- tetragonal CuGaI4 in #82, temperature: 300, bands: hse06, carriers: holes, doping: 19: phonons at Γ and the response to a field (r²SCAN+rVV10) DC dielectric constant specified in the AMSET settings 6.2, effective energy of the polar optical phonons 17 meV